Calculated properties

Within r2SCAN, an In atom (neighbours O at 2.04, 2.09, 2.10, 2.18 and 2.33 Å; nearest metal Ga at 2.98 Å; 4.19 Å from the defect) at an O vacancy (charge +1; the missing O was bonded to 2 In and 1 Ga; nearest metals Ga at 2.0 Å, In at 2.3 Å, In at 2.6 Å, Zn at 2.8 Å and In at 3.1 Å) in amorphous InGaZnO4 cooled from the melt at 270 K/ps (remark: not checked against measurements; a learned potential made the glass; this method's Ga and In couplings were 30 to 70% too small in two measured radicals; the isotropic part lacks core polarization; this form is never the stable one in HSE06) is found to have a ¹¹⁵In Fermi contact hyperfine coupling of 159 MHz, a smallest-magnitude principal value of the ¹¹⁵In hyperfine tensor of 156 MHz, a principal hyperfine parameter Aii of ¹¹⁵In (second largest in magnitude) of 157 MHz and a principal ¹¹⁵In hyperfine coupling constant of greatest magnitude of 163 MHz.